LDA predicts that the (311) facet of L12 TiPd<sub>3</sub> (5.8 Å film) has a work function of 4.53 eV.
SG4 gives the (10-10) facet of RuB (P6<sub>3</sub>/mmc) (12.3 Å film) a work function of 5.07 eV.
r2SCAN gives the (101) facet of BaLa<sub>4</sub> (I4/mmm) (11.0 Å film) a work function of 2.75 eV.
r2SCAN gives the (110) facet of Ir<sub>5</sub>Rh<sub>4</sub>Co (P4/mmm) (7.6 Å film) (remark: doubtful) a work function of 5.30 eV.